First-principles data

Task: estimate the r²SCAN result for Ni2Al3 in P-3m1 (D513 structure, in tension along [0001], other stresses relaxed).
Answer: d(Ni–Al) of the most stretched bond at tensile strain ε = 0% 2.441 Å, d(Ni–Al) of the most stretched bond at tensile strain ε = 1% 2.465 Å, d(Ni–Al) of the most stretched bond at tensile strain ε = 2.5% 2.504 Å, d(Ni–Al) of the most stretched bond at tensile strain ε = 5% 2.568 Å, d(Ni–Al) of the most stretched bond at tensile strain ε = 7.5% 2.636 Å and d(Ni–Al) of the most stretched bond at tensile strain ε = 10% 2.707 Å